Simulation summary

We ran LAK on r²SCAN geometries on an O atom (bonded to 2 In and 1 Ga at 1.80 to 2.11 Å) in a-InGaZnO4 at a low density of 5.24 g/cm³ (defect-free, melt-quenched sample 1) (remark: such values missed their lab check; a learned potential made the glass) and found that its quadrupole coupling C_Q of ¹⁷O is 4.71 MHz.